Computed values

| Formula | Symmetry | Theory | Result |
|---|---|---|---|
| monoclinic Cu6AuSi2 | C2/m | DFT-r2SCAN | L* (CIELAB colour) 78; colour parameter a* 1; yellowness (b*) 0.00; CIELAB chroma 1 |
| hexagonal YMg3Ag2 | P63/mmc | DFT-r2SCAN | ε′(633 nm) -9.3; imaginary part of the dielectric constant at a wavelength of 633 nm 10 |